Computed values

product complex for the gas-phase protonolysis reaction SiF4 + CH3C(O)OH → SiF3OC(CH3)(O) + HF, calculated as a singlet; ωB97X-D3(BJ); Si-F distance (bond that the reaction breaks): 5.47 Å; Si-F Mayer bond order (bond that the reaction breaks): 0.00; H-O distance (bond that the reaction breaks): 1.71 Å; H-O Mayer bond order (bond that the reaction breaks): 0.08; Si-O distance (bond that the reaction forms): 1.65 Å; Si-O Mayer bond order (bond that the reaction forms): 1.15
the gas-phase ligand exchange SiF4 + Si(CH3)3(N(CH3)2) → SiF3N(CH3)2 + SiF(CH3)3; ωB97X-D3(BJ); Si-F distance (reacting bond in the first reactant): 1.57 Å; Si-F Mayer bond order (reacting bond in the first reactant): 1.20; Hirshfeld charge on the Si in the first reactant: 0.69 e; Si-N distance (reacting bond in the second reactant): 1.74 Å; Si-N Mayer bond order (reacting bond in the second reactant): 1.07; Hirshfeld charge on the Si in the second reactant: 0.41 e
the transition state of the gas-phase ligand exchange SiF2(CH3)2 + Al(CH3)3 → SiF(CH3)3 + Al(CH3)2F, singlet path; ωB97X-D3(BJ); Si-F distance (breaking bond): 1.79 Å; Si-F Mayer bond order (breaking bond): 0.62; Al-C distance (breaking bond): 2.04 Å; Al-C Mayer bond order (breaking bond): 0.75; Si-C distance (forming bond): 2.45 Å; Si-C Mayer bond order (forming bond): 0.41